The (010) face of beta-Li₅AlO₄ (9.6 Å film) was studied in PBEsol, where its E_vac − E_VBM equals 4.90 eV.
Within PBEsol, orthorhombic La₂OSeS [Pmn2₁] is found to have an average distance between Se and its 3 nearest neighbours of 3.027 angstrom.